Computed values

1. Sc$_4$Pt$_2$CuZn [R$\bar{3}$m]: MACE-MPA-0 (machine-learned potential) bulk modulus 99 GPa
2. ZrPt6Sn [P4/mmm], Sb substituting for Sn, 1 in 4: r2SCAN+SOC DOS within ~0.4 eV of E$_F$ 0.302 states/eV per atom
3. ordered Sn$_{0.125}$Si$_{0.875}$C [Fmm2], $\mathrm{P_{Si}}$ center (site 1 of 3), 1 out of 14: HSE calculated maximum bandgap in the neighbourhood of the Fermi energy 2.115 eV, calculated gap between the highest occupied and lowest unoccupied levels 0.000 eV
4. Mg$_2$NbAs$_3$ [Cmc2$_1$]: r²SCAN R(589 nm) 44.88 %, real refractive index (589 nm) 3.121, optical extinction coefficient at a wavelength of 589 nm 2.381, real refractive index (193 nm) 1.651, optical extinction coefficient at a wavelength of 193 nm 2.169
5. LaAu$_2$AgAl$_2$ [P$\bar{3}$m1]: PET-OMAD-S (machine-learned potential) volume per atom 19.8 Å³ per atom
6. Sc$_2$FePt, (110) film, approx. thickness 11 Å, Co instead of the outermost Fe: HSE calculated band gap 0.00 eV
7. Ba2SrUO6 [R-3], neutral Sr-on-Ba antisite, 30-atom cell, from the pure elements: r²SCAN (remark: doubtful: it includes the strain energy of another functional's geometry) formation enthalpy 0.18 eV
8. Pt2NiCuAl6 [P3m1], Zn substituting for Al (next to 3 Cu and 3 Pt), 1 in 24: r²SCAN lattice parameter along the a axis 4.153 Å, c-axis length 10.09 Å, mean dopant–neighbour distance over the 6 closest atoms 2.536 Å, ΔV$_{atom}$/V$_{atom}$ -0.169 %